The (101) facet of iron germanide (Fe5Ge) (space group C2/m, no. 12) was studied in r2SCAN, where its surface energy σ equals 2.23 J/m².